First-principles data

With PBEsol on HSE06 geometries, we obtain for the sulfur-gallium pair (S_O–Ga_Si) in quartz (silica) (space group P3_221) (charge 0, spin 1/2, about C1 symmetry, nucleus: Si with 3 O at 1.59 to 1.60 Å and 1 S at 2.12 Å, 2.12 Å from the atom with the most spin) a Voronoi spin population of the atom of 0.007 electrons. With LDA on r2SCAN+rVV10 geometries, we obtain for a wurtzite Al0.67Sc0.33N(0001) capacitor with short-circuited Mo(110) electrodes (8 cation planes thick, ordered alloy with zigzag chains of the rarer cation, bcc Mo strained to fit the film, abrupt single-domain model, with 1 N removed and 1 O added for each outermost cation at its top interface, at the bottom electrode) (remark: the same calculation in r2SCAN+rVV10 missed its lab check; includes any change in the interface's bonding) an n-type SBH difference between polarization states (away from minus toward the electrode) of -0.54 eV. Calculations on the aqueous cleavage of the Si-O bond of Si(CF3)(OH)2-OSiH3 (a cluster model of a low-k film or a silane's monolayer) by water (helped by H3PO4) (3 further explicit waters, etchant at 1 mol/L, associative path) with PBE0-D3(BJ)/SMD//B3LYP-D4 (remark: this method missed its lab check) yield a Δ‡G at 25 °C (greatest increase from the reactants or any preceding local minimum) of 53.4 kJ mol⁻¹ and a decadic logarithm of the Eyring–Polanyi rate per bond in s⁻¹ at 25 °C with etchant at 1 mol dm⁻³ of 3.4. With ωB97M-V/C-PCM//B3LYP-D4, we obtain for the aqueous cleavage of the Zn-O bond of Zn(OH)(H2O)2-OIn(OH)2(H2O) (a cluster model of an oxide of In, Ga, Zn or Sn, such as IGZO or ITO) by H3PO4 (3 further explicit waters, etchant at 1 mol/L, a path on which the metal first binds the new group) (remark: this method missed its lab check; includes the metal's uptake of water; the metal may hold too few waters; forms with a further bridge, which can be much lower, were left out) a reactant-complex free energy at 25 °C, referenced to the free reactants of -76.9 kJ mol⁻¹, a ΔG‡(TS1) vs. separated reactants (Zn–O formation, 25 °C) of -71.6 kJ mol⁻¹, a Gibbs energy with respect to the infinitely separated reactants of the intermediate with the bond intact and a new group other than water coordinated to the metal at 25 °C of -94.5 kJ mol⁻¹ and a ΔG‡ of the second TS (Zn–O scission with H transfer, 25 °C) measured from the separated reactants of -60.3 kJ mol⁻¹. Calculations on the band of the bend of OH bonded to two Hf (the 2nd highest in wavenumber of 3 such; 3 modes per cell) at the reacting site after the step O-H* + O-MoO2Cl* → (O)2MoO2* + HCl (earlier: MoO2Cl2 binds at O-H and loses Cl as HCl) on hydroxylated monoclinic HfO2(001), with 7.6 bridging OH per nm² (1.1 nm² cell) with rev-vdW-DF2 (remark: such values missed their lab check in r2SCAN+rVV10; the product may have lower forms) yield an intensity-weighted mean harmonic frequency of 759 cm⁻¹. With TASK, we obtain for interstitial H near the interface of SiO2 on GaN(1-100) (3.3 Å into the amorphous SiO2 from interface 1, bonded to 1 O at charge +1, bonded to 1 Si at charge -1) (remark: one site in one model; its depth differs with its charge; the same calculation in HSE06 missed its lab check) an E(+1/-1) − E_V, with E_V of GaN of 2.45 eV. With r2SCAN, we obtain for the phosphorus-germanium pair (P_Si–Ge_Si) in beta-silicon nitride (space group P6_3/m) (total magnetic moment 1 μB for q = 0 and 0 μB for q = -1, metastable configuration at q = 0) (remark: one charge is never the lowest (negative U); it has rearranged away from the named sites; one vibration describes it poorly; the carrier moves to other atoms on the way, and a lower barrier may exist; such barriers missed their lab check, and real ones can be far lower) a classical hole-capture energy barrier from the crossing of the configuration-coordinate curves, initial charge -1 of 0.28 eV and a Marcus barrier for hole capture in charge state -1 of 0.00 eV. Calculations on Sn_4 cluster on the clean RuO2(110) surface (most stable structure located, not reacted with the substrate) with PBEsol (remark: the same calculation in r2SCAN+rVV10 missed its lab check; the slab's magnetism may be an artefact) yield an island binding energy per atom with respect to well-separated adatoms (> 0 if bound) of -0.04 eV, a detachment energy of one atom to an isolated adatom of -0.03 eV and an energy to split into supported clusters of 2 and 2 atoms of -0.22 eV. Calculations on interstitial S in W (space group Pm-3n) (under 1 bar of S2, if no compound forms) with r2SCAN (remark: not checked against measurements) yield a log10 of the sulfur solubility (atoms per host atom) at 100 °C of -51.9, a log10 of the sulfur solubility (atoms per host atom) at 400 °C of -31.2 and a log10 of the sulfur solubility (atoms per host atom) at 800 °C of -21.5. With G0W0@ωB97X-D3(BJ)//ωB97X-D3(BJ), we obtain for gaseous AlMe2(iPr) (name: isopropyldimethylaluminium) (remark: not checked against measurements) a negative of the energy of occupied level 14 relative to vacuum, counted from the highest, degenerate levels grouped of 24.4 eV. Calculations on an O atom (neighbours In at 2.06 Å (which has 5 O), In at 2.15 Å (6 O), In at 2.20 Å (6 O), In at 2.36 Å (6 O)) in amorphous indium gallium oxide with an atomic In:Ga ratio of 2:1 (sample 3, generated by quenching, no defect introduced, smeared by 1 eV, energy axis anchored to the peak position measured for ZnO) with LAK with a full core hole on r2SCAN geometries (remark: not checked against measurements; a learned potential made the glass) yield an O K-edge absorption cross section at the 1st of 3 peaks of 0.96 Mb, an O K-edge absorption cross section at the 2nd of 3 peaks of 0.68 Mb and an O K-edge absorption cross section at the 3rd of 3 peaks of 0.82 Mb. With HSE06 ΔSCF on r2SCAN+rVV10 geometries, we obtain for a Ga atom (in C2H6GaO; bonded to O and C, and to 2 O of the surface) of the adsorbed product of the step O-GaEt2* + H2O → O-GaEt(OH)* + C2H6 (earlier: GaEt3 binds at O-H and loses Et as C2H6) on (010) β-Ga2O3 hydroxylated to 5.8 bridging and 5.8 terminal OH/nm² (adsorbate coverage of 0.73 per nm²) (remark: not checked against measurements; the product may have lower forms) a ΔE_B Ga 2p3/2 relative to GaEt3 in the gas phase, Ga with 3 C neighbours of 0.19 eV. With HSE06-D3(BJ)//r2SCAN+rVV10, we obtain for the reaction Hf* + F* + CH3COOH(g) → Hf(CH3COO)* + HF(g) at a top Hf atom (originally bonded to 6 F; already out on the surface, 6.3 Å from its lattice site) on fluorinated monoclinic HfO2(-111), with 18.3 F per nm² (in a rebuilt form of the surface, 1.31 nm² cell) (remark: not checked against measurements; the surface has many rebuilt forms, and lower ones may exist; the surface is metastable, as it has a lower form) a ligand-uptake reaction energy of -0.58 eV. Calculations on 4L GaSe (stacking sequence AbbA CaaC BccB CbbC, from the bottom) (anion positions in capital letters, lowest atomic plane first) with optB86b-vdW (remark: not checked against measurements) yield a lattice parameter fixed to that of the isolated monolayer of 3.773 Å, an electrostatic potential of the top vacuum region relative to the bottom one of 47.1 mV and an out-of-plane polarization P_2D (positive upward) of 0.417 pC/m. Calculations on a Si atom (bonded to 3 Si at 2.35 Å and 1 Ge at 2.39 Å; 2.4 Å from the defect's centre; 7.6 Å into the Si0.75Ge0.25 from the other interface) at interstitial H (charge -1; 7.8 Å into the Si0.75Ge0.25 from the interface) in a stack of coherently strained Si0.75Ge0.25 on (001) silicon with HSE06 ΔSCF (remark: atoms' shifts narrowly missed their lab check; one small model of the interface; the frozen core made Si's shifts 12% too large in test molecules) yield a Si 2p BE shift vs. the same atom without the defect of -0.33 eV. Calculations on the fluorine-aluminum pair (F_O–Al_Y) in cubic yttrium oxide (charge +1, on the Y site with 6 O at 2.25 to 2.33 Å, atom: F with 3 Y at 2.25 to 2.31 Å, 3 O at 2.77 to 2.86 Å and 1 Al at 2.91 Å, part of the defect) with PBEsol ΔSCF on r2SCAN geometries (remark: such values missed their lab check, which had only other elements) yield a F 1s core-level binding energy shift relative to substitutional F on the O site in charge state +1 of -0.45 eV.